Simulation summary

When NaAu3TiTe4 (sodium gold titanium telluride) (P-43m) is calculated with PET-OMAD-S (machine-learned potential), the polycrystalline shear modulus in the Voigt-Reuss-Hill approximation is 5.57 GPa, the E_VRH is 15.90 GPa, the elastic constant C11 is 48.62 GPa, the elastic constant C12 is 29.60 GPa, the elastic constant C44 is 3.84 GPa and the ν_VRH is 0.426.